Calculated properties

formula, space group, system, theory, remark, surface energy [J m-2]
Ge3NiPr (101) surface, Cmmm, no spin, r²SCAN, -, 1.21
HfLuN4Ta (102) surface, P2_1/c, -, r²SCAN, -, 1.60
LuCuThS4, P4122, (101) surface, r²SCAN, -, 0.70
Mg9In14GeS32, Cmm2, (110) surface, r²SCAN, -, 0.50
Zn8Ga4TaSb3N16, P1, (01-1) surface, r²SCAN, -, 1.38
Rh5Bi8, C2/m, (100) surface, r²SCAN+rVV10, -, 0.69
Zr2InN, P63/mmc, (10-11) surface, r²SCAN, -, 1.58
CuPd2 (051) surface, Immm, -, r²SCAN, -, 1.65
GaLi8 (100) surface, I4/mmm, -, r²SCAN, -, 0.53
AlHf2W3 (20-25) surface, R-3m, -, r²SCAN, -, 2.81
Hf7O32WZr8 (001) surface, I-42m, -, r²SCAN, -, 1.41
CoCu3Mg5O9 (001) surface, P-1, -, r²SCAN, -, 1.16
La2CuO2(O2)2, P-1, (101) surface, r²SCAN+U+rVV10, may be polar, 1.41
Na4O4Ti (110) surface, Cmcm, -, r²SCAN, -, 0.54
Ba2InSb2F, P42/mcm, (112) surface, r²SCAN+rVV10, -, 0.64
MnPdTe, F-43m, (100) surface, r²SCAN, -, 0.57